Calculated properties

Task: estimate the DFT-PBE result for Co2Fe2N [P4/mmm].
Answer: unit-cell edge length a 3.784 Å, lattice parameter c 3.683 Å, D_calc 7.669 g/cm^3, mean distance to the closest neighbouring atom 2.021 Å, min. Co–1NN distance 1.842 Å and longest Co–X distance (X = first-shell neighbor) 2.676 Å